Calculated properties

According to HSE06, the As 3d5/2 core level of AsTe (space group No. 225) has a binding energy EB (EF = 0) of 40.60 eV.
According to r2SCAN, AsCu3Se4 (space group No. 215) has an electron-phonon resistivity at 300 K of 47.0 μΩ·cm.